Computed values

compound; space group; system; method; Hf Bader charge (mean of 5 atoms, 3.5 Å from defect centre) [e]; Bader charge of one O atom 3.6 Å from the defect center [e]; Bader charge of one Hf atom 3.6 Å from the defect center [e]; Bader charge of one Hf atom 4.0 Å from the defect center [e]; Bader charge of one O atom 4.4 Å from the defect center [e]
monoclinic hafnium dioxide; P21/c, No. 14; rhenium at the hafnium position, in the q = +3 charge state; r²SCAN; 2.66; -1.28; 2.66; 2.67; -1.34